Simulation summary

Compound & Space group & System & Method & Result & observed \\
\hline
ZnHgCdSe3 & Cc & - & MACE-MPA-0 (machine-learned potential) & formation enthalpy -0.52 eV atom⁻¹ & - \\
CoHf2N & Cmcm & -1.6% strain applied along the [010] axis & rVV10 & DOS near EF (about ±0.2 eV) 0.700 states/eV per atom & - \\
RbKAgRhH6 & P3m1 & - & HSE06 & calculated direct band gap 3.289 eV & - \\
CuAu-ordered CuInS2 & P-4m2 & - & PBEsol & Debye temperature from elastic wave velocities 284.6 K & CuInS2 (I-42d): Debye temperature = 264 K (bulk) \\
CaWSe4 & I41/a & - & PBEsol & formation enthalpy -0.63 eV atom⁻¹ & - \\
PdCoMn4V6 & I4/mmm & - & PET-OMat-S (machine-learned potential) & modulus of rigidity (Hill average) 72.11 GPa; isotropic Young's modulus in the Voigt–Reuss–Hill (VRH) scheme 193.5 GPa; highest phonon frequency at q = 0 for the cell used in the calculation 316.5 cm⁻¹; ΔE_mix vs. P4/mmm V3Mn2Co and P4/mmm V3Mn2Pd 37.46 meV atom⁻¹; Poisson's ratio (Voigt–Reuss–Hill average) 0.342; polycrystalline longitudinal sound velocity 6.235 km/s & - \\
cubic antiperovskite Sr3GeO & Pm-3m & using the Sr3SnO cell parameters & r²SCAN & average nearest-neighbor distance 2.787 Å; mean bond length between the Ge site and its 12 nearest neighbours 3.640 Å & - \\
Zn3CdSe2Te2 & Cm & - & r²SCAN & electron effective mass 0.12 m_e & - \\